crystal  space group  theory  result
Cs₂Ba₃I₈  R3̄m  PBE  volumetric mass density 3.14 g/cm³; formation energy ΔEcp relative to the most competing phases 48 meV per atom; cohesive energy Ec 3.06 eV atom⁻¹
2H-LiTaS₂  -  HSE06  calculated minimum direct band gap 2.15 eV
NpRu2Si  Fm-3m  r²SCAN  maximum magnetic moment on an individual atom 3.05 μB; spontaneous magnetization 0.55 T; magnitude of the spin polarisation of the Fermi-level density of states 68 %; ferromagnetic stabilization energy relative to the lowest competing magnetic order 126 meV per magnetic atom
Ti₃Ni₂Al₁₁  I4/mmm  r²SCAN  volume per atom 15 A^3/atom
CeCrTaO6  Cm  PBE  total magnetic moment per atom 0.3 μ_B/atom
RbBaFe₄P₄  P4/mmm  r²SCAN  formation energy -0.6 eV atom⁻¹
Na₄CuMn₅O₁₀  P1̄  r²SCAN  maximum magnetic moment on an individual atom 3.25 μB; ferromagnetic stabilization energy relative to the lowest competing magnetic order -69.3 meV per magnetic atom
MgFe₃O₂(PO₄)₂  P2₁/m  r2SCAN+U  volume per atom 11 A^3/atom